First-principles data

compound; space group; system; method; heat of solution of Sb on C's site [eV]; heat of solution of Sb on C's site at saturation [eV]; change of volume by one atom of Sb on C's site [Å³]
C4 Hf5 Ta1; C2/m, monoclinic; dilute-limit Sb incorporation; DFT-r2SCAN; 3.40; 4.86; 23.9